Calculated properties

* orthorhombic VMoB2 (Amm2): r²SCAN average volume per atom 9.7 A^3/atom
* orthorhombic Li2SrI4 (Cmmm): r²SCAN+rVV10 average volume per atom 34.4 A^3/atom
* half-Heusler TiPtGe: r²SCAN+rVV10 average volume per atom 17.4 A^3/atom
* monoclinic Ni2CrS4 (C2/m): r²SCAN average volume per atom 15.5 A^3/atom
* SrLaMgTaO6 (P21): r²SCAN average volume per atom 12.7 A^3/atom
* tetragonal Ti4MoC4 (I4/m): r²SCAN average volume per atom 11.2 A^3/atom
* Mg3Hg12FeSe16 (I-43m): r²SCAN+rVV10 average volume per atom 28.0 A^3/atom
* monoclinic Ca7SnNb16O32 (Cm): r²SCANh average volume per atom 12.6 A^3/atom